Calculated properties

Within r²SCAN shifted to the HSE06 gap, monoclinic calcium metavanadate (C2/m, #12) is found to have an onset of direct absorption at 1 per μm of 4.24 eV, a computed onset above band gap of 0.12 eV, an onset of direct absorption at 10 per μm of 4.36 eV, a direct absorption at 589 nm of 0.00 per μm and an efficiency of an ideal solar cell 0.5 μm thick by direct absorption of 0.0 %.
triclinic C₁₃H₁₂CuN₂O₈ (P1̄, #2) was studied in r²SCAN+rVV10 shifted to the HSE06 gap, where its onset of direct absorption at 1 per μm equals 3.86 eV, its computed onset above band gap equals 0.01 eV, its onset of direct absorption at 10 per μm equals 4.78 eV, its direct absorption at 589 nm equals 0.00 per μm and its efficiency of an ideal solar cell 0.5 μm thick by direct absorption equals 0.0 %.
Within r²SCAN+rVV10 shifted to the HSE06 gap, triclinic C₁₀H₁₂O₈ (P1̄, #2) is found to have an onset of direct absorption at 1 per μm of 4.66 eV, a computed onset above band gap of 0.11 eV, an onset of direct absorption at 10 per μm of 4.71 eV, a direct absorption at 589 nm of 0.00 per μm and an efficiency of an ideal solar cell 0.5 μm thick by direct absorption of 0.0 %.
Within r²SCAN shifted to the HSE06 gap, monoclinic O₅Rb₅Sb (C2, #5) is found to have an onset of direct absorption at 1 per μm of 3.32 eV, a computed onset above band gap of 0.57 eV, an onset of direct absorption at 10 per μm of 4.39 eV, a direct absorption at 589 nm of 0.00 per μm and an efficiency of an ideal solar cell 0.5 μm thick by direct absorption of 2.0 %.
monoclinic C₄H₈N₄ (P2₁/c, #14) was studied in r²SCAN+rVV10 shifted to the HSE06 gap, where its onset of direct absorption at 1 per μm equals 6.45 eV, its computed onset above band gap equals 0.15 eV, its onset of direct absorption at 10 per μm equals 6.61 eV, its direct absorption at 589 nm equals 0.00 per μm and its efficiency of an ideal solar cell 0.5 μm thick by direct absorption equals 0.0 %.
Within r²SCAN shifted to the HSE06 gap, dissakisite-(La) (Al₂CaHLaMgO₁₃Si₃) is found to have an onset of direct absorption at 1 per μm of 7.30 eV, a computed onset above band gap of 0.38 eV, an onset of direct absorption at 10 per μm of 7.66 eV, a direct absorption at 589 nm of 0.00 per μm and an efficiency of an ideal solar cell 0.5 μm thick by direct absorption of 0.0 %.
Within r²SCAN shifted to the HSE06 gap, tetragonal F₁₁LaPd₂ (I4/mcm, #140) is found to have an onset of direct absorption at 1 per μm of 3.69 eV, a computed onset above band gap of 0.18 eV, an onset of direct absorption at 10 per μm of 3.76 eV, a direct absorption at 589 nm of 0.00 per μm and an efficiency of an ideal solar cell 0.5 μm thick by direct absorption of 0.6 %.
Within r²SCAN+U+rVV10 shifted to the HSE06 gap, triclinic F₃FeO (P1̄, #2) is found to have an onset of direct absorption at 1 per μm of 2.92 eV, a computed onset above band gap of 0.01 eV, an onset of direct absorption at 10 per μm of 6.22 eV, a direct absorption at 589 nm of 0.00 per μm and an efficiency of an ideal solar cell 0.5 μm thick by direct absorption of 2.2 %.
Within r²SCAN+U shifted to the HSE06 gap, trigonal K₂MnO₈RaV₂ (P3̄m1, #164) is found to have an onset of direct absorption at 1 per μm of 4.25 eV, a computed onset above band gap of 0.20 eV, an onset of direct absorption at 10 per μm of 4.35 eV, a direct absorption at 589 nm of 0.00 per μm and an efficiency of an ideal solar cell 0.5 μm thick by direct absorption of 0.0 %.
trigonal rubidium indium molybdate (P3̄m1, #164) was studied in r²SCAN shifted to the HSE06 gap, where its onset of direct absorption at 1 per μm equals 5.85 eV, its computed onset above band gap equals 0.14 eV, its onset of direct absorption at 10 per μm equals 5.95 eV, its direct absorption at 589 nm equals 0.00 per μm and its efficiency of an ideal solar cell 0.5 μm thick by direct absorption equals 0.0 %.
orthorhombic AgF₈Li₂Pt (Cmmm, #65) was studied in r²SCAN shifted to the HSE06 gap, where its onset of direct absorption at 1 per μm equals 2.87 eV, its computed onset above band gap equals 0.02 eV, its onset of direct absorption at 10 per μm equals 2.87 eV, its direct absorption at 589 nm equals 0.00 per μm and its efficiency of an ideal solar cell 0.5 μm thick by direct absorption equals 4.5 %.
Within r²SCAN shifted to the HSE06 gap with spin–orbit coupling, rhombohedral F₂IK (R3̄m, #166) is found to have an onset of direct absorption at 1 per μm of 5.78 eV, a computed onset above band gap of 2.99 eV, an onset of direct absorption at 10 per μm of 6.45 eV, a direct absorption at 589 nm of 0.00 per μm and an efficiency of an ideal solar cell 0.5 μm thick by direct absorption of 0.3 %.
Within r²SCAN shifted to the HSE06 gap, hexagonal yttrium oxysulfide is found to have an onset of direct absorption at 1 per μm of 4.77 eV, a computed onset above band gap of 0.63 eV, an onset of direct absorption at 10 per μm of 5.50 eV, a direct absorption at 589 nm of 0.00 per μm and an efficiency of an ideal solar cell 0.5 μm thick by direct absorption of 0.0 %.
Within r²SCAN shifted to the HSE06 gap, AuGaS2 (Fdd2) is found to have an onset of direct absorption at 1 per μm of 3.03 eV, a computed onset above band gap of 0.44 eV, an onset of direct absorption at 10 per μm of 3.52 eV, a direct absorption at 589 nm of 0.00 per μm and an efficiency of an ideal solar cell 0.5 μm thick by direct absorption of 3.5 %.
Within r²SCAN shifted to the HSE06 gap, monoclinic CsMgO₄V (P2₁/m, #11) is found to have an onset of direct absorption at 1 per μm of 5.24 eV, a computed onset above band gap of 0.03 eV, an onset of direct absorption at 10 per μm of 5.30 eV, a direct absorption at 589 nm of 0.00 per μm and an efficiency of an ideal solar cell 0.5 μm thick by direct absorption of 0.0 %.
orthorhombic TaC₂H₆SeCl₅ (Cmc2₁, #36) was studied in r²SCAN+rVV10 shifted to the HSE06 gap, where its onset of direct absorption at 1 per μm equals 3.29 eV, its computed onset above band gap equals 0.06 eV, its onset of direct absorption at 10 per μm equals 3.40 eV, its direct absorption at 589 nm equals 0.00 per μm and its efficiency of an ideal solar cell 0.5 μm thick by direct absorption equals 2.2 %.